First-principles data

RPBE on r2SCAN+rVV10 geometries gives a shorted capacitor of polar (Pca21) Hf0.5Zr0.5O2 (001) between Mo(110) electrodes (8 cation planes thick, ordered alloy, bcc Mo strained to fit the film, abrupt single-domain model, polarization counted from cubic fluorite, with 1/2 O removed for each outermost cation at its top interface, polarized toward the top interface) (remark: not checked against measurements; includes any change in the interface's reconstruction) an O extraction energy from the stoichiometric interface (μO from O2 at 0 K, no correction applied) of 4.01 eV per O removed.